Simulation summary

NbTiMoSe6 (P3m1), in the unit cell of NbTiMoS6
functional: rVV10
mean distance to the nearest neighbour: 2.550 Å
mean distance from the Se site to its 3 nearest neighbours: 2.551 Å

PtBr2 (Pa-3), in the unit cell of PdBr2
functional: r2SCAN
density of states within about 0.4 eV of the Fermi level: 0.510 states/eV per atom